corundum-type In2O3, (0001)-oriented surface, 4.9 Å slab by DFT-PBEsol => ionization energy 5.79 eV; vs measured: In2O3 (Ia-3): ionisation energy 8.15 eV
ferroelectric orthorhombic HfO2, (100)-oriented surface, 10.4 Å slab by DFT-PBEsol => ionization energy 7.21 eV
MoS2, sheet by MS2 => ionization energy 6.09 eV
SiC (space group P-6m2), (11-20) surface, 6.2 Å film by vdW-DF => ionization energy 5.21 eV; vs measured: SiC (cubic, F-43m): ionisation energy 7 eV (photoemission threshold)
α-quartz GeO2 (space group P3121), (0001) surface, 7.5 Å film by HSE06@PBE => ionization energy 9.56 eV
NaBiSe2 (space group R3m), (11-20) surface, 9.8 Å film by DFT-PBEsol => ionization energy 5.21 eV
HgTe (space group F-43m, cubic), (110)-oriented surface, 9.2 Å slab by DFT-PBE => ionization energy 4.84 eV; vs measured: HgTe (F-43m): ionisation energy 5.5 eV (photoelectric threshold)
AlBN2, (11-20) film, ≈8-Å-thick layer, film plane {110} in the underlying cubic frame, outermost Al exchanged for Sb by PBEsol0 => ionization energy 6.35 eV
Y3Sc2InN6, (010) film, film thickness ca. 7 Å, Miller indices {110} in the underlying tetragonal lattice, La substitution at the outermost Y positions by DFT-r2SCAN => ionization energy 2.06 eV
orthorhombic tridymite (SiO2) (space group C2221), (110) surface, 4.4 Å film by DFT-PBE => ionization energy 8.34 eV; vs measured: SiO2 (amorphous): ionisation energy 9.4 eV
β-Si3N4, (0001)-oriented surface, 4.4 Å slab by DFT-PBEsol => ionization energy 5.89 eV
rhombohedral Bi2Se3 (space group R-3m, rhombohedral), sheet, number of layers: 3 by r²SCAN+D3(BJ) => ionization energy 5.80 eV